Computed values

formula; system; functional; remark; result
HfF4(100) facet; "ligand transfer F* + TiCl4 → Cl* + TiFCl3, which hands Cl to a top Hf atom (originally bonded to 6 F; already with 1 Cl in place of as many F), cell area 1.52 nm²"; rev-vdW-DF2//r²SCAN+rVV10; "r2SCAN+rVV10 missed its lab check on barriers; a lower path may exist; the barrier may be largely the molecule's release from another site"; "activation barrier (from the adsorbed state) 1.01 eV; transition-state energy (relative to the separated reactants) 0.48 eV; reverse barrier (from the adsorbed products) 0.59 eV"
amorphous Ga2O3; "O atom (bonded to 3 Ga; 2.54 Å from the defect) at an O vacancy (charge +2; the missing O was bonded to 4 Ga; nearest metals Ga at 2.0 Å, Ga at 2.1 Å, Ga at 2.5 Å, Ga at 2.7 Å and Ga at 3.1 Å)"; r2SCAN; "such values missed their lab check; a learned potential made the glass"; "quadrupole coupling C_Q of ¹⁷O 6.32 MHz; field-gradient asymmetry η 0.26"
hydroxylated α-Al2O3(0001), with 15.3 bridging OH per nm²; "F atom (in C5HF6O2, which has no bond to the surface; bonded to C; one of 6 alike) of reacted hexafluoroacetylacetone (enol) (split into C5HF6O2 (with no bond to the surface) and H (on O)), coverage 0.73 per nm²"; HSE06 ΔSCF on r²SCAN+rVV10 geometries; "not checked against measurements; other products may be lower"; core-level F 1s binding-energy shift (relative to F bonded to C in gaseous Hhfac, a mean over 6 such atoms) -1.98 eV
In-Ga-O in the amorphous phase (In:Ga at. ratio 2:1); "O atom (bonded to 2 In and 1 Ga; 2.59 Å from the defect) at an O vacancy holding one H (charge +1; as H on metal; the missing O was bonded to 2 In and 1 Ga; nearest metals Ga at 1.9 Å, In at 2.1 Å, In at 2.4 Å, Ga at 3.0 Å and In at 3.1 Å)"; LAK on r²SCAN geometries; "such values missed their lab check; a learned potential made the glass"; quadrupole coupling C_Q of ¹⁷O 2.70 MHz
PtSe2/In2Te3 heterobilayer with polar α-In2Se3-type In2Te3; 2×2/√3×√3 stacking, 30° rotation, mismatch taken up by the polar layer, its dipole and fourfold-coordinated side facing PtSe2; r²SCAN+rVV10; not checked against measurements; "interlayer binding energy 13.40 meV/Å²; interlayer spacing between the facing atomic planes 3.560 Å; electrostatic potential step (vacuum above minus below) 0.852 V; electron transfer from the polar layer to PtSe2 4.49 ×10¹² cm⁻²"
clean InN (10-10); "reaction Ga(C2H5)3(g) → Ga(C2H5)2* + C2H5* (dissociative adsorption; Ga(C2H5)2 goes to the N atom and C2H5 to the In atom) at two top atoms that face each other across a trough (bare In and bare N), surface supercell of 1.61 nm²"; r²SCAN+rVV10; -; "Ga-N distance at the transition state (a bond that the reaction forms) 2.02 Å; C-In distance at the transition state (a bond that the reaction forms) 2.41 Å; Ga-C distance at the transition state (a bond that the reaction breaks) 2.18 Å; lower bound on the transition state's imaginary frequency 359 cm-1"
Si0.5Ge0.5(100) (2×1) reconstruction with one Cl on each atom of the dimers; etch step (*GeCl)(*Si)2SiCl + H(g) → Si-H-Si, with the radical bridging the two atoms whose bond has parted (H• breaking the Si-Si back bond), Si site with starting neighbours Cl 2.05 Å, Si 2.35 Å, Si 2.36 Å, Ge 2.47 Å, cell area 1.22 nm²; RPBE//r²SCAN+rVV10; "not checked against measurements; one random arrangement of the alloy; the product isn't quite the equation's"; reaction energy (from the separated reactants to the product, at the best site found) -0.73 eV
second transition state in the aqueous cleavage of the Si-C bond of SiF3-CH2CH2SiH3 (a cluster model of SiC or SiCO) by HF; "3 further explicit waters, etchant at 1 mol/L, associative path; at this point: Si-O forms, Si-C breaks and 2 H transfers"; ωB97M-V/SMD//B3LYP-D4; -; "Si-C Wiberg bond order (bond to the leaving group) 0.43; intrinsic atomic orbital charge on the central Si 2.03 e; intrinsic atomic orbital charge on the leaving C -0.67 e"
amorphous In-Ga-Zn oxide (In:Ga:Zn = 10:1:1); "O atom (neighbours In at 2.03 Å (which has 5 O), In at 2.03 Å (6 O), In at 2.12 Å (5 O); 3.04 Å from the defect) at interstitial H (charge -1; as H on metal; nearest metals In at 1.7 Å, Zn at 2.2 Å, Ga at 3.0 Å, In at 3.1 Å and In at 3.5 Å)"; HSE06 on r²SCAN geometries; "such values missed their lab check; a learned potential made the glass; usually not the lowest form at this charge; includes a lasting rearrangement of the glass"; "quadrupole coupling C_Q of ¹⁷O 5.20 MHz; field-gradient asymmetry η 0.22"
hexafluoroacetylacetone (enol) adsorbed on Si(100)-(2×1), with one F on each dimer atom; coverage 0.85 per nm², reacted: 1 of its O on 1 Si, 1 of its C on 1 Si, inserted into a surface bond, and in the adsorbate 1 O-H bond opened and 1 O-H bond formed, and in the surface 1 Si-Si bond opened; rev-vdW-DF2//r²SCAN+rVV10; "not checked against measurements; other products may be lower"; reactive adsorption energy from the gas (negative if exothermic) -1.19 eV
CaF2(111) facet; ligand transfer F* + HBr → Br* + HF, which hands Br to a top Ca atom (originally bonded to 7 F), cell area 1.52 nm²; HSE06-D3(BJ)//r²SCAN+rVV10; "r2SCAN+rVV10 missed its lab check on barriers; a barrierless path may exist; a higher saddle may lie on the way; the saddle covers only a later part of the step; the saddle covers only part of the step"; reverse barrier (from the adsorbed products) 0.34 eV
gallium nitride (GaN); Mn-Be pair (Mn_Ga–Be_Ga), ground-state configuration in each charge state; HSE06; "it may have changed its form; not checked against measurements"; change in formation energy at -2% biaxial strain in the (001) plane (charge 0) -426 meV
an antiparallel bilayer of CdI2-type ZnBr2 on SnS2 in AbC AcB stacking; sites lettered from the bottom, anions in capitals, strained to a common lattice; rev-vdW-DF2; "not checked against measurements; sensitive to the choice of valence shells"; interlayer spacing between the facing atomic planes 3.123 Å
HfO2, tetragonal, S.G. P42/nmc, cation sites 6.25% Ba and 6.25% W; zero stress, one Hf28Ba2W2O64 special quasirandom structure (SQS); r²SCAN+rVV10; the tetragonal cell is distorted, and is tetragonal only on average; "effective coordination number of Ba 7.9; mean bond length of Ba 2.560 Å; effective coordination number of Hf 6.6; mean bond length of Hf 2.135 Å; effective coordination number of W 4.8; mean bond length of W 1.867 Å"
an extra Rh atom in hydrogenated amorphous silicon carbonitride (SiCN:H) with 21% H; Fermi level at mid-gap; r2SCAN; "not checked against measurements; the glass is a bond-switching model; no lower charge was tried; the guest binds to a flaw of the glass in some cells"; most stable charge state -1 e
amorphous Ga-Zn oxide (Ga:Zn = 5:1); "Ga atom (bonded to 4 O; 2.81 Å from the defect) at an O vacancy holding one H (charge +1; as H on metal; the missing O was bonded to 2 Ga and 1 Zn; nearest metals Ga at 1.6 Å, Zn at 2.3 Å, Ga at 2.8 Å, Ga at 2.8 Å and Ga at 3.2 Å)"; LAK on r²SCAN geometries; "such values missed their lab check; a learned potential made the glass"; quadrupole coupling C_Q of ⁷¹Ga 29.1 MHz
surface reaction TiBr4* + SiI3* → TiBr3* + SiBrI3* on the mixed Si/Ti-terminated C54-TiSi2(131) surface (axes a < b < c); -; r²SCAN+rVV10//rev-vdW-DF2; "the same calculation in rev-vdW-DF2 missed its lab check; a reactant or product has no intact minimum; further bonds break past the saddle"; activation barrier from the separately adsorbed reactants 1.13 eV
SiO2(101) (α-cristobalite, 4.9 single silanols/nm²); "band of the bend of OH bonded to Si (mixed with the Si-O stretch of O bonded to B and Si; Si-O stretch of OH bonded to Si; 2 modes per cell) at the reacting site after the step O-H* + BCl3 → O-BCl2* + HCl, simulation cell of 1.6 nm²"; rev-vdW-DF2; "not checked against measurements; the product may have lower forms"; infrared intensity (per cell, field normal to the surface) 2.1 km/mol
C-type yttrium oxide; Si-Si pair (Si_Y–Si_Y), charge +1, spin 1/2, on the Y site with 6 O at a mean 2.28 Å and the Y site with 6 O at a mean 2.28 Å, about C1 symmetry, nucleus: Y with 6 O at 2.17 to 2.56 Å, with the most spin; r²SCAN on HSE06 geometries; this charge is never the stable one; net spin on the atom (in its Voronoi cell) 0.280 electrons
product adduct in the gas-phase ligand-exchange reaction of RuCl4 with AlI3 to give RuCl3I and AlClI2; spin singlet; ωB97X-D3(BJ); spin-contaminated; "Cl-Al distance (additional bond between the two reactants) 2.25 Å; Cl-Al Mayer bond order (additional bond between the two reactants) 0.67; total Hirshfeld charge on the first reactant's atoms -0.06 e; magnitude of the net spin population on the first reactant's atoms 0.35"
In-Zn-O in the amorphous phase (In:Zn at. ratio 1:2); "O atom (bonded to 4 In; 3.35 Å from the defect) at an O vacancy holding two H (charge +2; as one H on metal and a hydroxyl; the missing O was bonded to 1 In and 3 Zn; nearest metals Zn at 1.7 Å, In at 1.9 Å, Zn at 2.2 Å, Zn at 2.7 Å and In at 3.3 Å)"; LAK on r²SCAN geometries; "such values missed their lab check; a learned potential made the glass"; quadrupole coupling C_Q of ¹⁷O -2.68 MHz
MoCl3I + HI → MoCl2I2 + HCl (gas-phase protonolysis); -; ωB97M-V//ωB97X-D3(BJ); -; "Eckart tunneling factor at the highest transition state (100 °C) 1; Eckart tunneling factor at the highest transition state (200 °C) 1; Eckart tunneling factor at the highest transition state (300 °C) 1; Eckart tunneling factor at the highest transition state (400 °C) 1"
perovskite SrZrO3 with 2 substitutional Ta_Zr and 1 V_Sr in 8 formula units; stress-free P1 cell, most stable ordering found, pseudocubic frame with a ≤ b ≤ c; PBEsol; "the same calculation in r2SCAN+rVV10 missed its lab check; the cell is polar, so this may be a frozen ferroelectric's response"; "soft-mode frequency along a 201 cm-1; soft-mode frequency along b 90 cm-1; soft-mode frequency along c 208 cm-1; soft-mode share of the ionic permittivity along a 0.26; soft-mode share of the ionic permittivity along b 0.07; soft-mode share of the ionic permittivity along c 0.13"
beta-silicon nitride; Si-Si pair (Si_N–Si_N), charge -1, spin 1/2, on the N site with 3 Si at a mean 1.73 Å and the N site with 3 Si at a mean 1.73 Å, about C1 symmetry, nucleus: Si with 4 N at 1.73 to 1.74 Å, 5.29 Å from the atom with the most spin; r²SCAN on HSE06 geometries; this charge is never the stable one; net spin on the atom (in its Voronoi cell) 0.011 electrons